First-principles data

GaPtO4 (I41md) by DFT (r2SCAN) => ρ 8.71 g/cm3, signed distance to the hull of all other phases (positive above) 34 meV/atom, cohesive energy (E_coh) 4.43 eV per atom, electronic DOS g(E_F) 0.14 per eV per atom
Tb2Mg (I4/mmm) by DFT (r2SCAN) => ρ 6.46 g/cm3, electronic DOS g(E_F) 0.95 per eV per atom
AlInCu2Se3S (P1) by r²SCAN+rVV10 => ρ 5.10 g/cm3, signed distance to the hull of all other phases (positive above) 24 meV/atom, cohesive energy (E_coh) 3.89 eV per atom
Ca2MnTaO6 (P21/m) by r²SCAN+U => ρ 5.80 g/cm3, signed distance to the hull of all other phases (positive above) 13 meV/atom; vs observed: CaMn0.5Ta0.5O3 (alloy, orthorhombic perovskite, Pnma): density = 5.811 g/cm³ (X-ray density)
Co16ReTi7Ge8 (Fm-3m) by DFT (r2SCAN) => ρ 8.64 g/cm3, signed distance to the hull of all other phases (positive above) 32 meV/atom, cohesive energy (E_coh) 5.01 eV per atom, electronic DOS g(E_F) 0.20 per eV per atom
CaZrMoP3O12 (R3c) by r²SCAN+U => ρ 3.38 g/cm3, signed distance to the hull of all other phases (positive above) 14 meV/atom
PbIr2Nd5 (I4/mcm) by DFT (r2SCAN) => ρ 9.66 g/cm3, signed distance to the hull of all other phases (positive above) 16 meV/atom, electronic DOS g(E_F) 0.88 per eV per atom
ZnCd2Se3 (Imm2) by r²SCAN+rVV10 => ρ 5.55 g/cm3, signed distance to the hull of all other phases (positive above) 7 meV/atom, cohesive energy (E_coh) 2.82 eV per atom